First-principles data

EuSrNb2O7 (Cmc21); PBE+U; lattice constant a: 4.003 Å; lattice constant b: 27.34 Å; lattice constant c: 5.818 Å
La2YLuO6 (Pm), -3% uniaxial strain along [100]; PBE; lattice constant a: 5.759 Å; lattice constant b: 3.788 Å; lattice constant c: 6.729 Å; density: 7.215 g/cm³; mean distance to the nearest neighbour: 2.267 Å; shortest distance from Lu to its first shell of neighbours: 2.187 Å